First-principles data

PET-MAD-S 1.6 (machine-learned potential) run on K2GeBr4 (space group No. 12), at the lattice parameters of K2SnBr4 (remark: without LO-TO splitting) finished: top optical phonon = 136 cm⁻¹
PET-OMat-S (machine-learned potential) run on Ti6CN5 (space group No. 155) (remark: without LO-TO splitting) finished: top optical phonon = 641 cm⁻¹
PET-MAD-S 1.6 (machine-learned potential) run on ScSeF (space group No. 63) finished: volume = 18.4 Å³ per atom
GGA-PBEsol run on PtTi2ZrO (space group No. 140) finished: density of states within about 0.2 eV of the Fermi level = 0.788 states/eV per atom, shear modulus (Hill average) = 66.07 GPa, Young's modulus (Hill average) = 178.3 GPa, elastic constant C11 = 300.1 GPa, elastic constant C12 = 165.3 GPa, elastic constant C13 = 137.5 GPa